Formula  Symmetry  System  Theory  Remark  Maximum zone-center phonon frequency (no LO-TO splitting) [cm⁻¹]
Bi2Te2S  R-3m, #166  +3.6% isotropic strain within the (0001) plane  PBEsol+D3(BJ)  without LO-TO splitting  187
In4Al2N3Sb3  Cm, #8  -  SevenNet-l3i5 (machine-learned potential)  without LO-TO splitting  690
Cd5SeTe4  I4/mmm, #139  -  PET-OMAD-S (machine-learned potential)  without LO-TO splitting  145
calcium magnesium antimonide (CaMg2Sb2)  P-3m1, #164  uniaxial strain ∥ [1-100]: +2.4%  PBE  without LO-TO splitting  238